LAK run on Pt3Zr5 [P63/mcm, no. 193], r2SCAN lattice parameters and atomic positions finished: product ρλ of resistivity and mean free path (constant mean free path, along a) = 34.0 ×10⁻¹⁶ Ω m², product ρλ of resistivity and mean free path (constant mean free path, along c) = 11.7 ×10⁻¹⁶ Ω m², product ρλ of resistivity and mean free path (constant mean free path, from the conductivity's mean over directions) = 20.8 ×10⁻¹⁶ Ω m²
HISS run on N dopant at the O site of amorphous In-Zn-O with cation ratio In:Zn = 2:1, in place of an O atom that was bonded to two Zn (1.94, 2.03 Å) and two In (2.19, 2.20 Å) (remark: a learned potential made the glass; not checked against measurements, and a related check on crystals missed; a single hole may be bound too weakly; one site in one model) finished: effective correlation energy U = 0.17 eV
r2SCAN+rVV10 run on bare Ru(0001), HfCl4 adsorbed on a full inhibitor layer of thiophene (bound by thiophene → C4H4S*; 2.5 per nm²), less one molecule per cell,, 1.57 nm² cell finished: shortest distance from the molecule's Cl to the surface's Ru = 2.49 Å, shortest distance from the molecule's Hf to the surface's Ru = 2.90 Å, shortest distance from the molecule's Hf to an inhibitor's S = 2.64 Å, height of the precursor's Hf above the undisturbed layer's top heavy atom = 0.4 Å, net Bader charge of the adsorbed molecule = -0.25 e
DFT-r2SCAN run on AlRu [Pm-3m, no. 221], Zr substituting for Al at the (110) antiphase boundary, shift vector 1/2[1-11], laterally offset from the ideal fault structure finished: Bader charge of Zr (on the site nearest the fault plane) = 1.51 e, distance from Zr to its nearest atom (on the site nearest the fault plane) = 2.623 Å, Bader charge of Zr (far from the fault) = 1.59 e, distance from Zr to its nearest atom (far from the fault) = 2.659 Å, relaxation volume (far from the fault) = 8.6 Å³
ωB97M-V//ωB97X-D3(BJ) run on gas-phase dissociative ionization e⁻ + ZrCl3(OiPr) → ZrCl2(OiPr) + Cl⁺ + 2 e⁻ (remark: not checked against measurements) finished: thermochemical threshold energy at 0 K = 17.98 eV
DFT (LDA) run on RP-structured Ba2HfO4, film orientation: (001), biaxial strain: 0%, SG: I4/mmm, axes: ideal RP cell, a ≤ b, T: 0 K, single domain, constant strain (remark: not checked against measurements) finished: mean static permittivity = 33.1, static permittivity normal to the film = 18.8, static permittivity along a = 40.3, static permittivity along b = 40.3, static permittivity along c = 18.8
PBE0-D3(BJ)/SMD//B3LYP-D4 with no outer waters run on aqueous conversion of [TiF2(H2O)4]²⁺ (octahedral, singlet) to [TiF2(H2O)5]²⁺ (pentagonal bipyramidal, singlet), liquid water as the balancing species (remark: not checked against measurements) finished: standard Gibbs energy change at 25 °C = 28.0 kJ/mol
DFT (LDA) run on zinc-blende phase of Al0.67Sc0.33N in which titanium substitutes for 4.17% of the cations and carbon for 4.17% of the anions, fully relaxed Al30Sc16Ti2C2N46 supercell, one special quasi-random structure (remark: not checked against measurements) finished: lattice constant a = 4.511 Å